Computed values

| formula | case | theory | remark | result |
|---|---|---|---|---|
| α-cristobalite SiO2(101) with 4.9 NH2 per nm² | etch step (*O)3Si(NH2) + HF(g) → (*O)3SiF + NH3(g) (HF replacing NH2, with a neighbouring group of the surface as the proton's relay), 1.63 nm² cell | transition-state theory on r2SCAN+rVV10 | this method missed its lab check on barriers; the surface is metastable, as it has a lower form | log10 reaction rate (s⁻¹ per free site, from gas, 1 Torr, 250 °C) -3.1; log10 reaction rate (s⁻¹ per free site, from gas, 1 Torr, 600 °C) -1.4; decadic logarithm of the barrier-crossing rate constant in s⁻¹ from the adsorbed state at 25 °C -7.1; decadic logarithm of the barrier-crossing rate constant in s⁻¹ from the adsorbed state at 250 °C 0.9; decadic logarithm of the barrier-crossing rate constant in s⁻¹ from the adsorbed state at 600 °C 5.1 |
| Si(110) surface with all other surface sites capped by H | reaction SiCl4(g) → SiCl3* + Cl* (dissociative adsorption) at two top atoms that face each other across a trough (bare Si and bare Si), 1.25 nm² cell | transition-state theory on r2SCAN+rVV10 | this method missed its lab check on barriers | base-10 logarithm of the per-site rate (s⁻¹, per free site) of barrier crossing from the gas at 1 Torr and 400 °C -1.3; base-10 logarithm of the per-site rate (s⁻¹, per free site) of barrier crossing from the gas at 1 Torr and 600 °C -0.4; base-10 logarithm of the per-site rate (s⁻¹, per free site) of barrier crossing from the gas at 1 Torr and 800 °C 0.1; base-10 logarithm of the per-site rate (s⁻¹, per free site) of barrier crossing from the gas at 1 Torr and 1000 °C 0.5; log k (base 10, s⁻¹) referenced to the adsorbed state, T = 400 °C 7.4; log k (base 10, s⁻¹) referenced to the adsorbed state, T = 600 °C 8.6 |
| hydroxylated α-Al2O3(0001), with 5.1 terminal OH and 5.1 bridging OH per nm² | reaction O-H* + WF6 → O-WF5* + HF (first ligand exchange), 1.37 nm² cell | transition-state theory on HSE06-D3(BJ)//r2SCAN+rVV10 | r2SCAN+rVV10 missed its lab check on barriers; a lower path may exist | log10 reaction rate (s⁻¹ per free site, from the gas, 1 Torr, 100 °C) 2.3; log10 reaction rate (s⁻¹ per free site, from the gas, 1 Torr, 200 °C) 2.0; log10 reaction rate (s⁻¹ per free site, from the gas, 1 Torr, 300 °C) 1.7; log10 reaction rate (s⁻¹ per free site, from the gas, 1 Torr, 400 °C) 1.6; decadic logarithm of the unimolecular rate constant (s⁻¹) for reaction of the adsorbed complex at 100 °C 3.2; decadic logarithm of the unimolecular rate constant (s⁻¹) for reaction of the adsorbed complex at 200 °C 5.3 |
| (110) surface of germanium with every outermost atom terminated by a single hydrogen atom | etch step (*Ge)(*GeH)2GeBr + HBr(g) → (*GeH)2GeBr2 + *GeH (HBr breaking the Ge-Ge back bond), 1.36 nm² cell | transition-state theory on r2SCAN+rVV10 | this method missed its lab check on barriers | log10 reaction rate (s⁻¹ per free site, from gas, 1 Torr, 25 °C) -25.8; log10 reaction rate (s⁻¹ per free site, from gas, 1 Torr, 250 °C) -13.2; log10 reaction rate (s⁻¹ per free site, from gas, 1 Torr, 600 °C) -6.3; decadic logarithm of the barrier-crossing rate constant in s⁻¹ from the adsorbed state at 25 °C -19.4; decadic logarithm of the barrier-crossing rate constant in s⁻¹ from the adsorbed state at 250 °C -5.5 |
| (0001)-oriented beta-Si3N4 with surface concentrations of 6.0 OH/nm2 and 6.0 NH/nm2 | reaction O-H* + InMe3 → O-InMe2* + CH4 (first ligand exchange), 1.50 nm² cell | transition-state theory on RPBE//r2SCAN+rVV10 | r2SCAN+rVV10 missed its lab check on barriers | log10 reaction rate (s⁻¹ per free site, from the gas, 1 Torr, 100 °C) -8.3; log10 reaction rate (s⁻¹ per free site, from the gas, 1 Torr, 200 °C) -6.3; log10 reaction rate (s⁻¹ per free site, from the gas, 1 Torr, 300 °C) -5.0; log10 reaction rate (s⁻¹ per free site, from the gas, 1 Torr, 400 °C) -4.1 |
| Cl-covered Ge(001)-2×1 | reaction GeCl2(g) + Cl* → GeCl3* (insertion in a surface bond) at a surface Sn atom next to Ge, 2.56 nm² cell | transition-state theory on HSE06-D3(BJ)//r2SCAN+rVV10 | not checked against measurements | base-10 logarithm of the per-site rate (s⁻¹, per free site) of barrier crossing from the gas at 1 Torr and 300 °C 1.5; base-10 logarithm of the per-site rate (s⁻¹, per free site) of barrier crossing from the gas at 1 Torr and 400 °C 1.4; base-10 logarithm of the per-site rate (s⁻¹, per free site) of barrier crossing from the gas at 1 Torr and 500 °C 1.4; log k (base 10, s⁻¹) referenced to the adsorbed state, T = 300 °C 9.6; log k (base 10, s⁻¹) referenced to the adsorbed state, T = 400 °C 10.0; log k (base 10, s⁻¹) referenced to the adsorbed state, T = 500 °C 10.4 |
| uncovered InAs(110) surface | reaction MeOH → OMe* + H* (dissociative adsorption), 1.57 nm² cell | transition-state theory on RPBE//r2SCAN+rVV10 | r2SCAN+rVV10 missed its lab check on barriers | base-10 logarithm of the per-site rate (s⁻¹, per free site) of barrier crossing from the gas at 1 Torr and 100 °C -12.0; base-10 logarithm of the per-site rate (s⁻¹, per free site) of barrier crossing from the gas at 1 Torr and 200 °C -9.1; base-10 logarithm of the per-site rate (s⁻¹, per free site) of barrier crossing from the gas at 1 Torr and 300 °C -7.1; base-10 logarithm of the per-site rate (s⁻¹, per free site) of barrier crossing from the gas at 1 Torr and 400 °C -5.7; log k (base 10, s⁻¹) referenced to the adsorbed state, T = 100 °C -4.7; log k (base 10, s⁻¹) referenced to the adsorbed state, T = 200 °C -1.1 |
| bare GaAs(001)-c(4×4)α | reaction H2S(g) → SH* + H* (dissociative adsorption; SH goes to the Ga atom and H to the As atom) at the two atoms of one dimer (bare Ga and bare As), the dimer is the middle one of its block, 1.28 nm² cell | transition-state theory on HSE06-D3(BJ)//r2SCAN+rVV10 | r2SCAN+rVV10 missed its lab check on barriers | base-10 logarithm of the per-site rate (s⁻¹, per free site) of barrier crossing from the gas at 1 Torr and 400 °C 1.9; base-10 logarithm of the per-site rate (s⁻¹, per free site) of barrier crossing from the gas at 1 Torr and 550 °C 2.0; base-10 logarithm of the per-site rate (s⁻¹, per free site) of barrier crossing from the gas at 1 Torr and 700 °C 2.1; log k (base 10, s⁻¹) referenced to the adsorbed state, T = 400 °C 6.9; log k (base 10, s⁻¹) referenced to the adsorbed state, T = 550 °C 7.8; log k (base 10, s⁻¹) referenced to the adsorbed state, T = 700 °C 8.5 |